Calculated properties

Calculations on HgS (P63mc) with DFT (PBE) yield a lattice constant a of 4.243 Å, a lattice constant c of 13.86 Å, a density of 7.152 g/cm³, a mean distance to the nearest neighbour of 2.597 Å and a shortest distance between two atoms of 2.596 Å. In the lab, HgS (cinnabar, P3121) shows a density of 8.18 g/cm³ (298 K, approximate).
Calculations on a Zn substitutional on Al (Zn_Al) (site 2 of 2) in orthorhombic InAl2N3 (Cmc21, no. 36) (sublattice concentration 1/8) with PBE+D3 (remark: doubtful: the moment doesn't fit the electron count, so bands are partly filled on this k-mesh) yield a net spin moment of the cell of 0.671 μB and a largest spin moment on one atom of 0.144 μB.
With DFT (PBE), we obtain for a rhombohedral ZnGeN2(11-20) slab (R3m, no. 160) (d_slab = 6.4 Å) an electron affinity of 4.9 eV.
Calculations on the (100) surface of TiMoGeSi3 (C2) (6.2 Å film) with PET-OMat-S (machine-learned potential) yield a surface energy of 1.8 J/m2.